Computed values

We ran r2SCAN+rVV10 on ZrO₂:Sb (Pca2₁, 6.25% cation-site substitution, 1.56% of O sites vacant for charge balance) (fully relaxed, one Zr₃₀Sb₂O₆₃ special quasirandom structure (SQS), single-domain, x_1 along the long axis and x_3 along P, with P referenced to fluorite) (remark: not checked against measurements) and found that its piezoelectric coefficient d33 is -2.1 pm/V, its piezoelectric coefficient d31 is -2.7 pm/V, its piezoelectric coefficient d32 is -3.0 pm/V, its piezoelectric coefficient d15 is -3.4 pm/V, its piezoelectric coefficient d24 is 8.4 pm/V and its d33,f with in-plane substrate clamping, along c is -3.96 pm/V.